DFT results

According to RPBE on rescaled r2SCAN geometries, a freestanding (100) thin film (t = 1.79 nm) of orthorhombic nickel monosilicide (Pnma) (28-atomic-layer slab, both surfaces Si-terminated, unrelaxed spacing of 0.87 Å to the subsurface Ni layer, T = 300 K, transport along [001]) (remark: not checked against measurements) has a ballistic conductance per width of 9.41 G₀/nm, a ballistic conductance per cross-sectional area of 0.401 ×10¹⁵ S/m², a ratio to the bulk's ballistic conductance per area of 0.819 and a ratio to the bulk's conductivity (at the same constant relaxation time) of 0.383.

According to r2SCAN, a freestanding (100) thin film (t = 0.75 nm) of cubic Ir-Al compound IrAl (Pm-3m) (5-atomic-layer slab, Al termination on both surfaces, 300 K, current ∥ [010]) (remark: not checked against measurements; magnetic here, unlike the bulk, perhaps spuriously) has a ballistic conductance per width of 4.20 G₀/nm, a ballistic conductance per cross-sectional area of 0.434 ×10¹⁵ S/m², a ratio to the bulk's ballistic conductance per area of 1.35, a ratio to the bulk's conductivity (at the same constant relaxation time) of 0.947 and a share of the ballistic conductance in the better-conducting spin channel of 50 %.

According to RPBE on rescaled r2SCAN geometries, a freestanding (111) thin film (t = 1.07 nm) of cubic nickel monoaluminide (Pm-3m) (13-atomic-layer slab, Al termination on both surfaces, 300 K, current ∥ [10-1]) (remark: not checked against measurements) has a ballistic conductance per width of 9.89 G₀/nm, a ballistic conductance per cross-sectional area of 0.701 ×10¹⁵ S/m², a ratio to the bulk's ballistic conductance per area of 0.703 and a ratio to the bulk's conductivity (at the same constant relaxation time) of 0.712.

At the RPBE on rescaled r2SCAN geometries level, a freestanding (100) thin film (t = 0.71 nm) of cubic cobalt disilicide (Fm-3m) (5 atomic layers, Si-terminated on both sides, ordered N adlayer of 7.1 atoms/nm² on the top surface, T = 300 K, transport along [001]) (remark: not checked against measurements) shows a ballistic conductance per width of 5.45 G₀/nm, a ballistic conductance per cross-sectional area of 0.588 ×10¹⁵ S/m², a ratio to the bulk's ballistic conductance per area of 0.747, a ratio to the bulk's conductivity (at the same constant relaxation time) of 0.511 and a ratio to the clean film's ballistic conductance (along the same crystal direction) of 0.791.

At the r2SCAN level, a free-standing 1.07 nm thick (0001) film of Ru (P63/mmc) (5 atomic layers, 300 K, current along [1-100]) (remark: not checked against measurements) shows a ballistic conductance per width of 23.9 G₀/nm, a ballistic conductance per cross-sectional area of 1.74 ×10¹⁵ S/m², a ratio to the bulk's ballistic conductance per area of 1.24 and a ratio to the bulk's conductivity (at the same constant relaxation time) of 1.02.

According to RPBE on rescaled r2SCAN geometries, a free-standing 0.84 nm thick (10-10) film of MoP (P-6m2) (6 atomic layers, unlike faces with the top one P-terminated, with 9.7 Cl atoms/nm² adsorbed in an ordered layer on the top face, 300 K, current along [0001]) (remark: not checked against measurements; the adsorbed atoms are so close that they probably repel and overlap) has a ballistic conductance per width (Fermi level shifted by -0.2 eV) of 7.21 G₀/nm, a ballistic conductance per width (Fermi level shifted by -0.1 eV) of 8.05 G₀/nm, a ballistic conductance per width (Fermi level shifted by +0.1 eV) of 7.00 G₀/nm and a ballistic conductance per width (Fermi level shifted by +0.2 eV) of 5.79 G₀/nm.

At the PBEsol on rescaled r2SCAN geometries level, a free-standing 0.63 nm thick (001) film of IrSi (Pnma) (8 atomic layers, both faces Si-terminated and cut 0.89 Å above the next Ir layer, 300 K, current along [100]) (remark: not checked against measurements) shows a ballistic conductance per width of 1.77 G₀/nm, a ballistic conductance per cross-sectional area of 0.219 ×10¹⁵ S/m², a ratio to the bulk's ballistic conductance per area of 1.09 and a ratio to the bulk's conductivity (at the same constant relaxation time) of 1.38.

At the r2SCAN level, a freestanding (110) thin film (t = 0.68 nm) of tetragonal moly disilicide (I4/mmm) (3-atomic-layer slab, ordered O adsorption on the top side at a coverage of 5.6 × 10¹⁴ atoms/cm², conduction along [1-10] at 300 K) (remark: not checked against measurements) shows a ballistic conductance per width (Fermi level shifted by -0.2 eV) of 2.93 G₀/nm, a ballistic conductance per width (Fermi level shifted by -0.1 eV) of 2.87 G₀/nm, a ballistic conductance per width (Fermi level shifted by +0.1 eV) of 3.75 G₀/nm and a ballistic conductance per width (Fermi level shifted by +0.2 eV) of 3.90 G₀/nm.

According to PBEsol on rescaled r2SCAN geometries, a freestanding (111) thin film (t = 0.66 nm) of cubic elemental rhodium (Fm-3m) (3-atomic-layer slab, ordered F adsorption on the top side at a coverage of 8 × 10¹⁴ atoms/cm², conduction along [10-1] at 300 K) (remark: not checked against measurements) has a ballistic conductance per width of 13.5 G₀/nm, a ballistic conductance per cross-sectional area of 1.60 ×10¹⁵ S/m², a ratio to the bulk's ballistic conductance per area of 0.687, a ratio to the bulk's conductivity (at the same constant relaxation time) of 0.470 and a ratio to the clean film's ballistic conductance (along the same crystal direction) of 0.755.

According to RPBE on rescaled r2SCAN geometries, a freestanding (100) thin film (t = 1.16 nm) of cubic iridium (Fm-3m) (6-atomic-layer slab, ordered Cl adsorption on the top side at a coverage of 6.7 × 10¹⁴ atoms/cm², conduction along [001] at 300 K) (remark: not checked against measurements) has a ballistic conductance per width of 18.9 G₀/nm, a ballistic conductance per cross-sectional area of 1.25 ×10¹⁵ S/m², a ratio to the bulk's ballistic conductance per area of 0.624, a ratio to the bulk's conductivity (at the same constant relaxation time) of 0.399 and a ratio to the clean film's ballistic conductance (along the same crystal direction) of 0.732.

According to RPBE on rescaled PBEsol geometries, a freestanding (110) thin film (t = 1.2 nm) of cubic cobalt monoaluminide (Pm-3m) (6-atomic-layer slab, ordered N adsorption on the top side at a coverage of 8.9 × 10¹⁴ atoms/cm², conduction along [1-10] at 300 K) (remark: not checked against measurements) has a ballistic conductance per width of 4.37 G₀/nm, a ballistic conductance per cross-sectional area of 0.278 ×10¹⁵ S/m², a ratio to the bulk's ballistic conductance per area of 0.664, a ratio to the bulk's conductivity (at the same constant relaxation time) of 0.398 and a ratio to the clean film's ballistic conductance (along the same crystal direction) of 0.677.

According to PBEsol on rescaled r2SCAN geometries, a freestanding (100) thin film (t = 0.66 nm) of cubic cobalt monosilicide (P2<sub>1</sub>3) (at 300 K, transport along the less conducting in-plane <100> axis, 12 atomic layers thick, two Co/Si surfaces each cut 0.87 Å above the adjacent Co/Si layer) (remark: not checked against measurements; functionals differ widely on its moments) has a ballistic conductance per width (Fermi level shifted by -0.2 eV) of 2.71 G₀/nm, a ballistic conductance per width (Fermi level shifted by -0.1 eV) of 2.75 G₀/nm, a ballistic conductance per width (Fermi level shifted by +0.1 eV) of 4.02 G₀/nm and a ballistic conductance per width (Fermi level shifted by +0.2 eV) of 4.12 G₀/nm.

At the r2SCAN on rescaled PBEsol geometries level, a freestanding (111) thin film (t = 2.94 nm) of cubic platinum (Fm-3m) (conduction along [1-21] at 300 K, 13 atomic planes thick) (remark: not checked against measurements) shows a ballistic conductance per width of 64.9 G₀/nm, a ballistic conductance per cross-sectional area of 1.70 ×10¹⁵ S/m², a ratio to the bulk's ballistic conductance per area of 0.825 and a ratio to the bulk's conductivity (at the same constant relaxation time) of 0.714.

At the r2SCAN level, a freestanding (11-20) thin film (t = 0.44 nm) of hexagonal tungsten monocarbide (P-6m2) (conduction along [1-100] at 300 K, 3 atomic planes thick) (remark: not checked against measurements; magnetic here, unlike the bulk, perhaps spuriously; functionals differ widely on its moments; another spin state competes) shows a ballistic conductance per width of 4.02 G₀/nm, a ballistic conductance per cross-sectional area of 0.712 ×10¹⁵ S/m², a ratio to the bulk's ballistic conductance per area of 2.69, a ratio to the bulk's conductivity (at the same constant relaxation time) of 1.93 and a share of the ballistic conductance in the majority spin channel of 42 %.

At the PBEsol + non-self-consistent spin-orbit coupling on rescaled r2SCAN geometries level, a free-standing 0.73 nm thick (110) film of Ag (Fm-3m) (5 atomic layers, 300 K, current along [001]) (remark: not checked against measurements) shows a ballistic conductance per width of 7.51 G₀/nm, a ballistic conductance per cross-sectional area of 0.813 ×10¹⁵ S/m², a ratio to the bulk's ballistic conductance per area of 0.934 and a ratio to the bulk's conductivity (at the same constant relaxation time) of 0.786.

According to PBEsol + non-self-consistent spin-orbit coupling on rescaled r2SCAN geometries, a freestanding (110) thin film (t = 0.45 nm) of cubic molybdenum (Im-3m) (conduction along [1-1-1] at 300 K, 2 atomic planes thick) (remark: not checked against measurements) has a ballistic conductance per width (Fermi level shifted by -0.2 eV) of 9.97 G₀/nm, a ballistic conductance per width (Fermi level shifted by -0.1 eV) of 10.4 G₀/nm, a ballistic conductance per width (Fermi level shifted by +0.1 eV) of 10.7 G₀/nm and a ballistic conductance per width (Fermi level shifted by +0.2 eV) of 11.0 G₀/nm.

According to PBEsol on rescaled r2SCAN geometries, a free-standing 1.9 nm thick (10-10) film of Os (P63/mmc) (16 atomic layers, both faces Os-terminated and cut 0.79 Å above the next layer, 300 K, current along [1-210]) (remark: not checked against measurements; functionals differ widely on its moments) has a ballistic conductance per width (Fermi level shifted by -0.2 eV) of 28.3 G₀/nm, a ballistic conductance per width (Fermi level shifted by -0.1 eV) of 29.1 G₀/nm, a ballistic conductance per width (Fermi level shifted by +0.1 eV) of 29.1 G₀/nm and a ballistic conductance per width (Fermi level shifted by +0.2 eV) of 29.7 G₀/nm.

According to PBEsol on rescaled r2SCAN geometries, a freestanding (111) thin film (t = 0.62 nm) of cubic nickel disilicide (Fm-3m) (6-atomic-layer slab, both surfaces Si-terminated, unrelaxed spacing of 0.78 Å to the subsurface Ni layer, ordered F adlayer (8 atoms/nm²) on the top surface, T = 300 K, transport along [1-21]) (remark: not checked against measurements) has a ballistic conductance per width of 5.67 G₀/nm, a ballistic conductance per cross-sectional area of 0.706 ×10¹⁵ S/m², a ratio to the bulk's ballistic conductance per area of 1.16 and a ratio to the bulk's conductivity (at the same constant relaxation time) of 1.20.

At the r2SCAN level, a freestanding (100) thin film (t = 0.49 nm) of cubic Pt-Al compound PtAl (P2<sub>1</sub>3) (at 300 K, transport along the less conducting in-plane <100> axis, 4 atomic layers thick, two Al/Pt surfaces each cut 0.92 Å above the adjacent Al/Pt layer) (remark: not checked against measurements) shows a ballistic conductance per width of 3.99 G₀/nm, a ballistic conductance per cross-sectional area of 0.633 ×10¹⁵ S/m², a ratio to the bulk's ballistic conductance per area of 3.13 and a ratio to the bulk's conductivity (at the same constant relaxation time) of 4.02.

At the r2SCAN level, a freestanding (100) thin film (t = 0.61 nm) of cubic scandium trialuminide (Pm-3m) (3 atomic layers, Al-terminated on both sides, ordered F adlayer of 6 atoms/nm² on the top surface, T = 300 K, transport along [011]) (remark: not checked against measurements) shows a ballistic conductance per width of 4.94 G₀/nm, a ballistic conductance per cross-sectional area of 0.624 ×10¹⁵ S/m², a ratio to the bulk's ballistic conductance per area of 1.09, a ratio to the bulk's conductivity (at the same constant relaxation time) of 0.878 and a ratio to the clean film's ballistic conductance (along the same crystal direction) of 0.909.

According to RPBE on rescaled r2SCAN geometries, a freestanding (100) thin film (t = 0.18 nm) of cubic copper (Fm-3m) (thickness 1 ML, temperature 300 K, current direction [011]) (remark: not checked against measurements) has a ballistic conductance per width (Fermi level shifted by -0.2 eV) of 3.02 G₀/nm, a ballistic conductance per width (Fermi level shifted by -0.1 eV) of 3.06 G₀/nm, a ballistic conductance per width (Fermi level shifted by +0.1 eV) of 3.15 G₀/nm and a ballistic conductance per width (Fermi level shifted by +0.2 eV) of 3.20 G₀/nm.

According to RPBE on rescaled r2SCAN geometries, a free-standing 3.91 nm thick (111) film of Al (Fm-3m) (17 atomic layers, 300 K, current along [1-21]) (remark: not checked against measurements) has a ballistic conductance per width of 62.5 G₀/nm, a ballistic conductance per cross-sectional area of 1.21 ×10¹⁵ S/m², a ratio to the bulk's ballistic conductance per area of 0.819 and a ratio to the bulk's conductivity (at the same constant relaxation time) of 0.672.

At the r2SCAN level, a free-standing 0.75 nm thick (101) film of CuAl2 (I4/mcm) (12 atomic layers, both faces Al-terminated and cut 0.34 Å above the next Cu layer, 300 K, current along [010]) (remark: not checked against measurements) shows a ballistic conductance per width (Fermi level shifted by -0.2 eV) of 6.61 G₀/nm, a ballistic conductance per width (Fermi level shifted by -0.1 eV) of 6.26 G₀/nm, a ballistic conductance per width (Fermi level shifted by +0.1 eV) of 6.69 G₀/nm and a ballistic conductance per width (Fermi level shifted by +0.2 eV) of 7.03 G₀/nm.

According to PBEsol + non-self-consistent spin-orbit coupling on rescaled r2SCAN geometries, a freestanding (110) thin film (t = 0.67 nm) of cubic wolfram (Im-3m) (3-atomic-layer slab, ordered H adsorption on the top side at a coverage of 7 × 10¹⁴ atoms/cm², conduction along [001] at 300 K) (remark: not checked against measurements) has a ballistic conductance per width (Fermi level shifted by -0.2 eV) of 10.1 G₀/nm, a ballistic conductance per width (Fermi level shifted by -0.1 eV) of 9.78 G₀/nm, a ballistic conductance per width (Fermi level shifted by +0.1 eV) of 8.23 G₀/nm and a ballistic conductance per width (Fermi level shifted by +0.2 eV) of 8.71 G₀/nm.